First-principles data

| Formula | Symmetry | Case | Theory | Remark | Electron work function [eV] |
|---|---|---|---|---|---|
| YMn2B2 | I4/mmm | (100) surface, 3.4 Å film | r²SCAN | doubtful | 3.20 |
| TaCu₂ (11-20) surface | P6/mmm | film 6.3 angstroms in thickness | r²SCAN+SOC | - | 4.97 |
| RuSnSe | - | (010) film, about 9 Å thick (on the ordered crystal's own axes), with Te for the outermost Se | MS1 | - | 4.38 |
| Ba₅ZnIn₂ (010) surface | Pbam | film 21.2 angstroms in thickness | r²SCAN | - | 2.06 |
| Ti₃Nb₂C₂N₃ (110) surface | I4/mmm | film 8.6 angstroms in thickness | HSE12s | - | 2.98 |
| TiMn₂Sb (110) surface | Fm-3m | film 4.2 angstroms in thickness | vdW-DF2 | doubtful | 3.80 |
| Ir₃Si (101) surface | I4/mcm | film 8.7 angstroms in thickness | mBEEF | - | 5.31 |
| CaAgGe2 | P21/m | (010) surface, 8.5 Å film | HISS | - | 4.14 |